Calculations on a (102)-oriented surface of monoclinic GaPd2Si (space group P21) with r2SCAN yield a work function φ of 4.71 eV. With r2SCAN+rVV10, we obtain for the (11-3) surface of NiTe3 (space group C2/m) (no spin) a work function φ of 4.77 eV. With PBEsol, we obtain for a (211)-oriented surface of perovskite-type Rh3YB (space group Pm-3m) a work function φ of 4.14 eV. With r2SCAN, we obtain for the (100) surface of GaGeIr2O8 (space group Immm) a work function φ of 6.37 eV. Calculations on a (01-15)-oriented surface of rhombohedral Ta2CaNaN4 (space group R-3m) with PBEsol yield a work function φ of 1.86 eV. Calculations on a (0001)-oriented surface of rhombohedral Au4Pt2Ti12C9 (space group R-3m) with r2SCAN yield a work function φ of 5.01 eV. With PBEsol, we obtain for a (201)-oriented surface of monoclinic AlCoLa (space group C2/m) (spin-paired calculation) a work function φ of 3.74 eV. Calculations on a (001)-oriented surface of orthorhombic NiTaB (space group Pnma) (spin-paired calculation) with r2SCAN yield a work function φ of 4.53 eV. Calculations on a (0001)-oriented surface of rhombohedral In2Hf3N2 (space group R-3m) with r2SCAN yield a work function φ of 3.97 eV. Calculations on the (01-15) surface of Sc3Ni7B2 (space group R-3m) (no spin) with r2SCAN yield a work function φ of 3.76 eV. With r2SCAN+rVV10, we obtain for a (10-12)-oriented surface of trigonal MgGe2Te2 (space group P-3m1) a work function φ of 4.73 eV. With r2SCAN, we obtain for a (01-12)-oriented surface of trigonal In2Ag3Mn (space group P-3m1) a work function φ of 4.27 eV.